Calculated properties

- reaction H3PO4 + Ga(OH)2(SbH2)(H2O) → P(O)(OH)2(OGa(OH)2(H2O)) + SbH3 in aqueous solution, undissociated molecules at 1 mol/L in pure water, no explicit solvent: r2SCAN-D4/SMD//B3LYP-D4 (remark: checked against only a few measurements) ΔG of reaction (25 °C) -36.8 kJ/mol
- bare TiN(100), ordered monolayer of the thiol C11H24S (R-SH → RS* + ½ H2, R = undecyl), 3.2 molecules per nm², 2 per cell: rev-vdW-DF2 (remark: this kind of calculation missed its lab check; such changes were mostly too negative) ΔWF upon coating 0.72 eV